{"formula": "elementary step Mo(C6H6)* → Mo* + C6H6* over the (110) facet of molybdenum with oxygen preadsorbed at 10.7 atoms nm⁻²", "case": "1.12 nm² cell", "xc": "RPBE//rev-vdW-DF2", "remark": "the layer rearranges into a higher form than its reference, and a lower one may exist; the layer has a lower arrangement that the search missed; only an estimate, as no saddle converged", "Ea of the reverse step, with the products adsorbed apart as the reference [eV]": 0.50}